DFT results

crystal; case; functional; remark; isotropic ¹³C hyperfine coupling constant [MHz]; b(¹³C) (where A∥ = a + 2b) [MHz]; atomic spin population (Voronoi partitioning) [electrons]
4H-silicon carbide; P_C-V_C pair, 4H polytype, charge 0, spin 1/2, on the hexagonal site of C and the quasi-cubic site of C, about Cs symmetry, nucleus: C with 4 Si at 1.87 to 1.95 Å, 3.58 Å from the atom with the most spin, mean of 2 alike; DD-PBE0 on HSE06 geometries; this charge is never the stable one; 21.9; 3.20; 0.032
cubic diamond (carbon); N_C-V_C pair, charge -2, spin 1/2, about Cs symmetry, nucleus: C with 3 C at 1.48 to 1.51 Å, with the most spin, mean of 2 alike; PBEsol on HSE06 geometries; -; 176; 35.5; 0.341